Computed values

We ran r2SCAN+D3(BJ) on K4H3F [I4/mmm, no. 139] (pressure: 1.5 GPa) and found that its average volume per atom is 19 Å3/atom.
We ran SCAN+rVV10 on BeSiSb2 [I-42d, no. 122] and found that its ΔEf is 0.1 eV per atom.